First-principles data

Ta-Co compound TaCo<sub>2</sub> [Fd-3m, No. 227], under biaxial strain of +0.75% in the (001) plane / DFT (PBEsol) / DOS near E<sub>F</sub> (about ±0.2 eV) 1.406 states/eV per atom / spin polarization near E<sub>F</sub> -17.50 % / largest atomic spin magnetic moment 0.321 μ_B / total energy per atom referenced to zero strain 1.883 meV/atom / average in-plane stress (tensile positive) 3.252 GPa
Ti6Al2C [Fm-3m] / DFT (PBEsol) / DOS near E<sub>F</sub> (about ±0.2 eV) 1.256 states/eV per atom / spin polarization near E<sub>F</sub> -29.94 % / largest atomic spin magnetic moment 0.172 μ_B
CuCdGe2As4 [I-4] / WC (remark: doubtful: the average over energy may be far from the value at the Fermi level itself, and can even change the other way) / DOS near E<sub>F</sub> (about ±0.2 eV) 0.460 states/eV per atom
YCu<sub>2</sub>GeP [I4mm, No. 107] / vdW-DF2 / DOS near E<sub>F</sub> (about ±0.2 eV) 0.468 states/eV per atom